Task: estimate the HSE06-D3(BJ)//r2SCAN+rVV10 with a CCSD(T) cluster correction result for the reaction (O)2SiH(NMe2)* + H2O → (O)2SiH(OH)* + HNMe2 (co-reactant's ligand exchange; following O-H* + SiH(NMe2)3 → O-SiH(NMe2)2* + HNMe2 and then O-H* + O-SiH(NMe2)2* → (O)2SiH(NMe2)* + HNMe2; the grafted Si is bonded to two O of the surface) on amorphous SiO2 with a surface OH density of 4.1 nm⁻² (1.45 nm² surface cell) (remark: r2SCAN+rVV10 missed its lab check on barriers; one patch of a glass that a learned potential made).
Answer: activation energy from the adsorbed state 0.85 eV, transition-state energy relative to the separated reactants 0.33 eV, transition-state energy relative to the adsorbed products 1.30 eV and maximum rise in energy from any state to a later one on the full reaction and desorption profile 0.85 eV

Q: What does HSE06-D3(BJ)//r2SCAN+rVV10 give for the reaction NH3(g) → NH2* + H* (dissociative adsorption) at the two atoms of one dimer (bare Si and bare Si) on otherwise H-covered 3C-SiC(001)-2×1 (1.52 nm² cell) (remark: r2SCAN+rVV10 missed its lab check on barriers)?
A: The activation energy from the adsorbed state is 0.87 eV, the transition-state energy relative to the separated reactants is -1.01 eV and the reverse barrier is 2.55 eV.

Q: What does rev-vdW-DF2 on r2SCAN+rVV10 geometries give for the reaction Si-N + HBr → Si-Br + H-N of one molecule with one Si-N bond in amorphous Si4O5N2 (at the bond with the lowest transition state found) (remark: barely checked against measurements; a learned potential made the glass; probably about 0.2 eV too low, to judge by coupled cluster on molecules; the attacked bond doesn't fully break)?
A: The E_act with respect to the molecule's most favorable state next to the bond is 0.22 eV.

Task: estimate the RPBE//r2SCAN+rVV10 result for the etch step (*Ge)3GeF + H2O(g) → (*Ge)3Ge(OH) + HF(g) (H2O replacing F) on Ge(111) with one F bonded to every outermost Ge atom (surface unit cell of 1.25 nm²) (remark: r2SCAN+rVV10 missed its lab check on barriers).
Answer: activation energy from the adsorbed state 0.63 eV, transition-state energy relative to the separated reactants 0.66 eV, E_TS − E_products(ads) 0.42 eV and effective activation energy E_a,eff (largest uphill climb from any state to a later one, desorption included) 0.66 eV